DFT results

At the RPBE//r2SCAN+rVV10 level, O-exchanged, initially bare ZrN(100) (2.4 N nm⁻² replaced) (0.84 nm^2 surface supercell) shows a surface work function of 2.16 eV and a work-function difference, modified minus unmodified surface of 0.03 eV. According to PBEsol on rescaled r2SCAN geometries, an isolated 2.93 nm thick (010) slab of TiSi2 (titanium silicide) (Cmcm) (21-atomic-layer slab, Si-terminated on both sides, unrelaxed spacing of 1.99 Å to the subsurface Ti layer) (remark: this method missed its lab check on elements' work functions) has a WF of 5.18 eV. According to rev-vdW-DF2, adsorbed SiH on the (100) surface of iridium (cell cross-section 1.19 nm^2) has a Φ at 0.8 adsorbates per nm² of 5.66 eV, a Bader net charge per adsorbed species (mean) at 0.8/nm² of 0.85 e, a Φ at 2.5 adsorbates per nm² of 5.39 eV, a Bader net charge per adsorbed species (mean) at 2.5/nm² of 0.86 e, a Φ at 5.0 adsorbates per nm² of 5.07 eV and a Bader net charge per adsorbed species (mean) at 5.0/nm² of 0.88 e. According to rev-vdW-DF2, an adlayer of NH2 on Rh(100) (1.16 nm² cell) has a Φ at 11.2 adsorbates per nm² of 2.54 eV, a Bader net charge per adsorbed species (mean) at 11.2/nm² of -0.32 e, a Φ at 12.0 adsorbates per nm² of 3.02 eV, a Bader net charge per adsorbed species (mean) at 12.0/nm² of -0.30 e, a Φ at 13.8 adsorbates per nm² of 3.53 eV and a Bader net charge per adsorbed species (mean) at 13.8/nm² of -0.28 e.